## CaMn2Pb2 (space group I4/mmm)
DFT (PBE) results
remark: not the ground state
density of states within about 0.2 eV of the Fermi level: 0.777 states/eV per atom
spin polarisation near the Fermi level: -37.52 %
largest spin moment on one atom: 3.746 μB

## ZnO (space group I4/mmm, no. 139), neutral vacant O site (Va_O), 32-atom supercell at -0.8% equibiaxial strain parallel to (001), Zn-rich growth conditions
PET-OMat-S (machine-learned potential) results
formation energy: 1.4 eV

## Al3BiAsSb (space group P3m1, no. 156), Pb dopant on an Al site (Pb_Al) (next to 1 As and 3 Sb), sublattice concentration 1/12
r2SCAN meta-GGA results
remark: doubtful: the moment doesn't fit the electron count, so bands are partly filled on this k-mesh
net spin moment of the cell: 0.554 μB
largest spin moment on one atom: 0.056 μB

## Ta2W4C3N3 (space group Cm, no. 8)
rev-vdW-DF2 results
formation energy: -0.6 eV/atom

## HfZr3CN3 (space group R3m, no. 160), neutral Zr-on-Hf antisite (Zr_Hf), supercell size: 32 atoms, reference: pure elements
DFT (PBEsol) results
formation energy: 0.1 eV

## (110)-oriented L10 TiGa surface, 21.6-Å-thick slab
DFT (PBEsol) results
mean distance to the nearest neighbour: 2.768 Å
distance between the film's outermost nuclei: 19.83 Å
shortest distance between two atoms: 2.733 Å

## AlInGa2Zn2O8 (space group Pm, no. 6)
PBE+D3(BJ) results
remark: doubtful: it includes the strain energy of another functional's geometry
formation energy: -1.9 eV/atom

## NbSnS2Se2 (space group P3m1, no. 156), neutral native S interstitial (S_i), supercell size: 24 atoms, reference: pure elements
DFT-LDA results
remark: doubtful: it includes the strain energy of another functional's geometry
formation energy: 0.5 eV

## PtNiS2 (space group R3m), sheet, 2 layers
rev-vdW-DF2 results
mean distance to the nearest neighbour: 2.247 Å
height between the outermost atoms: 9.708 Å
mean spacing of the layers: 6.131 Å

## GaBi, (110)-oriented film, thickness of about 9 Å, with substitution of the outermost Bi by Sb
HSEsol results
calculated smallest direct gap: 0.687 eV

## (100)-oriented Ni2CuSn surface (space group Ama2, no. 40), 4.2-Å-thick slab
DFT (PBEsol) results
mean distance to the nearest neighbour: 2.485 Å
distance between the film's outermost nuclei: 2.608 Å
shortest distance between two atoms: 2.394 Å

## 3R-MoSe2 (space group R3m), sheet, 5 layers
r2SCAN+rVV10 results
remark: doubtful
electron affinity: 4.4 eV

## Se (space group P3_121, no. 152), neutral native Se interstitial (Se_i), supercell size: 27 atoms
PBE0@PBE results
calculated widest gap near the Fermi level: 1.567 eV
calculated gap between filled and empty levels: 1.567 eV
experiment: undoped Se (P3121): band gap = 1.8 eV (298 K)

## ordered Al0.75In0.25As (space group P-43m, no. 215)
DFT-LDA results
volume: 23 Å³/atom

## Ge2SnSiO8 (space group Pmmm, no. 47)
DFT (PBEsol) results
hole mass (harmonic mean over directions): 1.430 m_e
shear modulus (Hill average): 127.1 GPa
Young's modulus (Hill average): 322.5 GPa
highest zone-centre vibration of the computed cell: 861.7 cm⁻¹
energy of mixing from GeSiO4 and GeSnO4 in the Pmmm structure: 30.31 meV/atom

## rutile SnO2 (space group P42/mnm), (100) surface, 12.1 Å film
DFT (PBE) results
surface energy: 1.1 J/m2

## (001)-oriented CoNiGeSi surface (space group P2_1/m, no. 11), 17.5-Å-thick slab
DFT-LDA results
density of states within about 0.2 eV of the Fermi level: 0.461 states/eV per atom

## AlGaAs2 (space group Cm), (010) surface, 9.9 Å film
HSE06@PBE results
calculated band gap: 2.0 eV

## (11-20)-oriented Ti4CN3 surface (space group R-3m, no. 166), 4.5-Å-thick slab
DFT (PBEsol) results
density of states within about 0.2 eV of the Fermi level: 0.430 states/eV per atom

## (100)-oriented MnFe6 surface (space group C2/m, no. 12), 8.9-Å-thick slab
DFT (PBE) results
surface energy: 2.6 J/m2

## AgCu2Sn (space group Pmn21), (100) surface, 4.4 Å film
r2SCAN meta-GGA results
remark: doubtful
density of states within about 0.2 eV of the Fermi level: 0.374 states/eV per atom

## (010)-oriented TiIrO4 surface (space group P2_1/c, no. 14), 9.7-Å-thick slab
PBE+U results
electron affinity: 6.1 eV

## TaWS2Se2 (space group P3m1, no. 156)
LAK results
density of states within about 0.4 eV of the Fermi level: 0.330 states/eV per atom

## (11-20)-oriented ordered InP0.5Sb0.5 surface (space group R3m, no. 160), 6.7-Å-thick slab
DFT (PBE) results
ionization energy: 4.9 eV